Simulation summary

According to r²SCAN+rVV10, a (111) superlattice of rock-salt MgO and BeO (1 and 1 cation planes in turn, stress-free, space group R32) (remark: not checked against measurements; the rock-salt cell is probably only metastable; the structure is a saddle, not a minimum) has an average bond length dav of Mg of 2.036 Å, a d_min of Mg bonds of 2.001 Å, an ECoN(Mg) of 5.9, a maximum atomic displacement of Mg relative to its ideal position of 0.09 Å, an average bond length dav of Be of 1.741 Å and a d_min of Be bonds of 1.627 Å. According to r²SCAN+rVV10, the 180° domain wall on the (10-10) plane in wurtzite MgS (zigzag IDB*, -3% biaxial strain in the c-plane) has a lav(Mg), domain interior of 2.419 Å, a mean bond distance around Mg atoms at the domain wall of 2.412 Å and a mean Mg bond length at the transition state for domain-wall motion of 2.395 Å. According to r²SCAN+rVV10, wurtzite MgO with 3 Be for Mg in 16 formula units (configuration: lowest-energy found, stress: none, space group: Pm) (remark: not checked against measurements; the wurtzite cell's phonons weren't tested) has an average bond length dav of Mg of 2.016 Å, an ECoN(Mg) of 4.7, an average bond length dav of Be of 1.684 Å and an ECoN(Be) of 3.7. At the r²SCAN+rVV10 level, MgO in the rock-salt structure (coherent (111) epitaxy on TiN, no misfit relaxation, film symmetry R-3m) (remark: not checked against measurements; functionals give different space groups) shows an average bond length dav of Mg of 2.104 Å, a d_min of Mg bonds of 2.104 Å, an ECoN(Mg) of 6, a maximum atomic displacement of Mg relative to its ideal position of 0.00 Å and a maximum atomic displacement of O relative to its ideal position of 0.00 Å. At the r²SCAN+rVV10 level, Mg-doped brookite TiO2 (1 Mg on Ti sites and 1 oxygen vacancy per 8 f.u.) (relaxed to zero stress, lowest-energy configuration sampled, SG P1) (remark: not checked against measurements; the brookite cell's phonons weren't tested) shows an average bond length dav of Mg of 2.062 Å, an ECoN(Mg) of 5.9, an average bond length dav of Ti of 1.904 Å and an ECoN(Ti) of 5.